Computed values

Task: estimate the r2SCAN result for RhVO4 in P-1.
Answer: density 6.07 g/cm³, energy above competing phases 31 meV/atom and cohesive energy 5.40 eV/atom

Q: What does vdW-DF-cx give for LuHO (lutetium hydride oxide) in #129?
A: The density is 8.48 g/cm³ and the energy above competing phases is 141 meV/atom.

Task: estimate the r2SCAN+U result for LaNiReO6 in P21/m.
Answer: magnetic moment 0.00 μB/atom

Task: estimate the r2SCAN result for KFe₄GeO₈ in #143.
Answer: magnetic moment 0.64 μB/atom

Q: What does r2SCAN+rVV10 give for CaSi₅P₅F₂ in #160?
A: The magnetic moment is 0.00 μB/atom.

Task: estimate the r2SCAN+D4 result for As₄O₄F₁₂ in #21.
Answer: formation energy -1.97 eV/atom

Q: What does r2SCAN+rVV10 give for NdTcB₂O₈ in #2 (remark: 4f moments left out)?
A: The magnetic moment is 0.00 μB/atom.

Task: estimate the PBE result for LiAlB₄ in #71.
Answer: volume 8.4 Å³/atom

Task: estimate the r2SCAN result for Li₃Zn₂OsO₆ in #12.
Answer: formation energy -1.71 eV/atom

Task: estimate the r2SCAN result for LiFeAlH6 in R3.
Answer: calculated least direct gap 2.69 eV

Q: What does PBE give for CsBaCl₃ in #63?
A: The volume is 39.7 Å³/atom.

Task: estimate the PBE result for ZrPtGa in #190.
Answer: magnetic moment 0.00 μB/atom